DFT results

- GaO9V3 (C2/c, No. 15): r2SCAN+U formation energy of a surface O vacancy 2.67 eV
- K2MnO3 (Cmcm, No. 63): r2SCAN formation energy of a surface O vacancy 3.49 eV
- pyrochlore Lu2O7V2: r2SCAN+U formation energy of a surface O vacancy 2.52 eV
- Lu6WO12 (R-3): r2SCAN formation energy of a surface O vacancy 5.93 eV
- CsUVO6 (P21/c): r2SCAN formation energy of a surface O vacancy 4.00 eV
- inverse spinel magnesium ferrite (Imma, No. 74), element: O, face: (1 1 0): r2SCAN+U formation energy of a surface O vacancy 1.81 eV
- cobalt(II) chromite spinel: r2SCAN+U formation energy of a surface O vacancy 4.11 eV
- O6PbTi2 (C2/m, No. 12): r2SCAN formation energy of a surface O vacancy 0.18 eV
- CaGa3LaO7 (P2_1, No. 4), element: O, face: (1 0 0): r2SCAN formation energy of a surface O vacancy 3.00 eV
- Mn2O8V3 (C2/m, No. 12): r2SCAN+U formation energy of a surface O vacancy 3.96 eV
- alpha-MnMoO4 (C2/m), element: O: r2SCAN+U formation energy of a surface O vacancy 4.48 eV
- LaMoO4 (C2/c, No. 15): r2SCAN+U formation energy of a surface O vacancy 4.16 eV
- Mg3VO4 (P2/c): r2SCAN+U formation energy of a surface O vacancy 6.18 eV
- thortveitite-type zinc pyrovanadate: r2SCAN+U formation energy of a surface O vacancy 2.71 eV
- O8SnSr6 (Fm-3m, No. 225): r2SCAN formation energy of a surface O vacancy 3.94 eV
- MgMo2O4 (Fd-3m), element: O, u: Mo 1.2: r2SCAN+U with 1.2 eV on Mo formation energy of a surface O vacancy 4.68 eV